Calculated properties

| compound | case | theory | remark | result |
|---|---|---|---|---|
| bare Cu(111) surface | reaction [C6H6N]* + AlCl3 → Cl* + [C6H6N]AlCl2 at a full inhibitor layer of aniline (bound by aniline → C6H6N* + ½ H2; 5.4 per nm²), 1.48 nm² cell | r²SCAN+rVV10 | not checked against measurements; a lower path may exist; a surface atom is drawn up, over an unknown barrier; an inhibitor lifts off the surface, over an unknown barrier; from a constrained structure, not a true saddle; includes a rearrangement of the surface | saddle-point energy relative to the isolated reactants 2.02 eV; activation barrier relative to the adsorbed state 2.85 eV |
| hydroxylated monoclinic ZrO2(-111), with 4.5 bridging OH per nm² | reaction O-H* + MoCl5 → O-MoCl4* + HCl at a full inhibitor layer of ethanol (bound by EtOH + OH* → C2H5O* + H2O; 4.5 per nm²), less one molecule per cell,, 1.33 nm² cell | optB88-vdW//r²SCAN+rVV10 | not checked against measurements | saddle-point energy relative to the isolated reactants -1.64 eV; activation barrier relative to the adsorbed state 0.13 eV; change in transition-state energy due to the inhibitor (inhibited − uninhibited, most favorable site on each) 0.23 eV; reaction energy to the adsorbed products, relative to the separated reactants -2.25 eV; reaction energy to the fully separated products, referenced to the separated reactants -1.82 eV |
| bare Ir(111) surface | reaction Hf(NMe2)4 → C8H23HfN4* + H* (by C-H scission; Hf(NMe2)4 = tetrakis(dimethylamido)hafnium) at a full inhibitor layer of (dimethylamino)trimethylsilane (bound by SiMe3(NMe2) → SiC5H14N* + ½ H2; 1.9 per nm²), less one molecule per cell,, 1.59 nm² cell | optB88-vdW//r²SCAN+rVV10 | not checked against measurements | saddle-point energy relative to the isolated reactants -1.67 eV; activation barrier relative to the adsorbed state 0.92 eV; change in transition-state energy due to the inhibitor (inhibited − uninhibited, most favorable site on each) 0.83 eV; reaction energy to the adsorbed products, relative to the separated reactants -2.28 eV |
| bare TaN(100) (cubic, distorted) | reaction [C4H9O3P]H* + MoCl5 → [C4H9O3P]MoCl4* + HCl at a full inhibitor layer of butylphosphonic acid (bound by BuPO3H2 → PC4H10O3* + ½ H2; 5.2 per nm²), less one molecule per cell,, 1.54 nm² cell | rev-vdW-DF2//r²SCAN+rVV10 | not checked against measurements; a structure isn't fully relaxed; from a constrained structure, not a true saddle; its electronic state is in doubt; the ideal slab's distortion is peculiar to this cell; the reference layer relaxed to a lower form; the true top may be higher | saddle-point energy relative to the isolated reactants 0.72 eV |
| clean TiN(100) | reaction MoCl5 → MoCl4* + Cl* at a full inhibitor layer of imidazole (bound by imidazole → C3H3N2* + ½ H2; 3.9 per nm²), 1.78 nm² cell | optB88-vdW//r²SCAN+rVV10 | not checked against measurements; from a constrained structure, not a true saddle | saddle-point energy relative to the isolated reactants -1.81 eV; change in transition-state energy due to the inhibitor (inhibited − uninhibited, most favorable site on each) 3.26 eV |
| a-HfO2 with a surface OH coverage of 6.7 per nm² | reaction [C8H17O3P]* + HfCl4 → Cl* + [C8H17O3P]HfCl3* at a full inhibitor layer of octylphosphonic acid (bound by OctPO3H2 + OH* → PC8H17O3* + H* + H2O; 5.0 per nm²), 1.19 nm² cell | rev-vdW-DF2//r²SCAN+rVV10 | not checked against measurements; one patch of a glass that a learned potential made; the reference layer relaxed to a lower form; the top may be a constrained point on the way into the layer | saddle-point energy relative to the isolated reactants 1.77 eV; activation barrier relative to the adsorbed state 2.09 eV |
| bare Ru(0001) surface | reaction Hf(NMe2)4 → C8H23HfN4* + H* (by C-H scission; Hf(NMe2)4 = tetrakis(dimethylamido)hafnium) at a full inhibitor layer of CF3C2H4SH (bound by CF3C2H4SH → C3H4SF3* + ½ H2; 5.7 per nm²), less one molecule per cell,, 1.57 nm² cell | rev-vdW-DF2//r²SCAN+rVV10 | not checked against measurements; an unconfirmed saddle; the reference layer relaxed to a lower form | saddle-point energy relative to the isolated reactants 1.57 eV; activation barrier relative to the adsorbed state 2.00 eV; change in transition-state energy due to the inhibitor (inhibited − uninhibited, most favorable site on each) 4.40 eV |
| amorphous WO3 with 4.1 OH per nm² (a model of tungsten's native oxide) | reaction O-[C6H11]* + HfCl4 → O-HfCl3* + [C6H11]Cl at a full inhibitor layer of 3-hexyne (bound by hexyne + H* → C6H11*; 2.7 per nm²), 1.46 nm² cell | optB88-vdW//r²SCAN+rVV10 | not checked against measurements; from a constrained structure, not a true saddle; one patch of a glass that a learned potential made | saddle-point energy relative to the isolated reactants 1.14 eV; activation barrier relative to the adsorbed state 1.78 eV |